Simulation summary

beryllium selenate (BeSeO₄) (I4̄) by HSE06 hybrid DFT => computed VBM–CBM gap 6.57 eV
GaGeMn (P4/nmm) by r2SCAN meta-GGA => maximum local magnetic moment 3.43 μ_B, J_s 0.00 T, absolute value of the spin polarization at E_F 0.00 %, energy change from FM to the most stable non-FM ordering -19.5 meV per magnetic atom [measured: ordered moment = 1.66 μB (Cu2Sb type, for Mn, M(I) site), saturation magnetisation = 0.417 T (293 K)]